At the r2SCAN level, La4AgGa2 in R-3m shows a reflection dip wavelength λ_dip of 520 nm and a dip reflectance of 52 %.
At the r2SCAN level, Sc4SbTe2Se in P2/m, no. 10 shows a reflection dip wavelength λ_dip of 490 nm and a dip reflectance of 28 %.
According to r2SCAN, SrPtAl9 in P63/mmc has a reflection dip wavelength λ_dip of 720 nm and a dip reflectance of 63 %.
At the r2SCAN level, Ce2MgNi2 in P4/mbm, no. 127 shows a reflection dip wavelength λ_dip of 480 nm and a dip reflectance of 53 %.
At the r2SCAN level, Ti4CrIr3 in P4/mmm, no. 123 shows a reflection dip wavelength λ_dip of 410 nm and a dip reflectance of 50 %.
According to r2SCAN, Y3AgIn5 in P-62m, no. 189 has a reflection dip wavelength λ_dip of 580 nm and a dip reflectance of 49 %.
According to r2SCAN, V5W2Ir in I4/mmm has a reflection dip wavelength λ_dip of 440 nm and a dip reflectance of 54 %.
According to r2SCAN, MnGa in I4/mmm, no. 139 has a reflection dip wavelength λ_dip of 440 nm and a dip reflectance of 49 %.
At the r2SCAN level, Au4ZnAl2 in Pbam shows a reflection dip wavelength λ_dip of 580 nm and a dip reflectance of 61 %.
At the r2SCAN level, ErCu4Au in F-43m, no. 216 shows a reflection dip wavelength λ_dip of 630 nm and a dip reflectance of 39 %.
At the r2SCAN level, Ti3CSbN in P-3m1, no. 164 shows a reflection dip wavelength λ_dip of 400 nm and a dip reflectance of 41 %.
At the r2SCAN level, Ni3VTe4 in P-43m, no. 215 shows a reflection dip wavelength λ_dip of 520 nm and a dip reflectance of 34 %.
According to r2SCAN, La3Pt2 in R-3, no. 148 has a reflection dip wavelength λ_dip of 410 nm and a dip reflectance of 33 %.
At the r2SCAN level, Sc4Au3Sn in R-3m, no. 166 shows a reflection dip wavelength λ_dip of 590 nm and a dip reflectance of 36 %.
At the r2SCAN level, Ag5Se in P-62m, no. 189 shows a reflection dip wavelength λ_dip of 480 nm and a dip reflectance of 44 %.
According to r2SCAN, Y5Cu2Bi in I4/mcm, no. 140 has a reflection dip wavelength λ_dip of 440 nm and a dip reflectance of 34 %.
At the r2SCAN level, Y2Ag3SnSe6 in C2/m, no. 12 shows a reflection dip wavelength λ_dip of 690 nm and a dip reflectance of 25 %.
At the r2SCAN level, L21 GdPd2In shows a reflection dip wavelength λ_dip of 470 nm and a dip reflectance of 22 %.
According to r2SCAN, Zr2AgZn16 in R3m, no. 160 has a reflection dip wavelength λ_dip of 540 nm and a dip reflectance of 50 %.
At the r2SCAN level, MgRhGe in I4/mmm, no. 139 shows a reflection dip wavelength λ_dip of 550 nm and a dip reflectance of 44 %.
At the r2SCAN level, Sc2AuSi3 in Fmmm shows a reflection dip wavelength λ_dip of 400 nm and a dip reflectance of 46 %.
According to r2SCAN, CoGe2 in Fm-3m, no. 225 has a reflection dip wavelength λ_dip of 410 nm and a dip reflectance of 34 %.
According to r2SCAN, YGa2Ge in P4/mmm has a reflection dip wavelength λ_dip of 600 nm and a dip reflectance of 67 %.
At the r2SCAN level, Sr2GaAl2 in C2/m, no. 12 shows a reflection dip wavelength λ_dip of 520 nm and a dip reflectance of 43 %.
According to r2SCAN, Ba3Zn3Bi in P63/m, no. 176 has a reflection dip wavelength λ_dip of 580 nm and a dip reflectance of 43 %.
According to r2SCAN, NiZnP in F-43m, no. 216 has a reflection dip wavelength λ_dip of 690 nm and a dip reflectance of 13 %.
According to r2SCAN, Ba3Ag2In4 in C2/m, no. 12 has a reflection dip wavelength λ_dip of 480 nm and a dip reflectance of 48 %.
According to r2SCAN, PdPt2Au9 in P4/mmm, no. 123 has a reflection dip wavelength λ_dip of 520 nm and a dip reflectance of 50 %.
According to r2SCAN, La2NiGa3 in Fmmm has a reflection dip wavelength λ_dip of 600 nm and a dip reflectance of 43 %.
According to r2SCAN, Sc3RhGa3Ge2 in P-62m, no. 189 has a reflection dip wavelength λ_dip of 390 nm and a dip reflectance of 47 %.
According to r2SCAN, Co3FeS4 in P-43m, no. 215 has a reflection dip wavelength λ_dip of 520 nm and a dip reflectance of 28 %.
According to r2SCAN, Mg5AgZn4 in P4/mmm has a reflection dip wavelength λ_dip of 520 nm and a dip reflectance of 79 %.